With DD-PBE0 on r²SCAN+rVV10 geometries, we obtain for RP-phase Sr₄Ti₃O₁₀ co-doped with 1 K at the Sr site and 1 Ta at the Ti site per 2 f.u. (lowest in energy of the arrangements tried, cell shape and volume relaxed, space group C2) (remark: not checked against measurements) a calculated VBM–CBM gap of 3.55 eV.

With HSE06 on r²SCAN+rVV10 geometries, we obtain for calcium-doped wurtzite ZnO (25% of cation sites) ((0001) thin film, in-plane biaxial strain -1%, one Zn₃₆Ca₁₂O₄₈ quasirandom supercell, homogeneous ferroelectric switching along the path through the planar h-BN-like configuration) a calculated VBM–CBM gap (at the transition state) of 3.15 eV.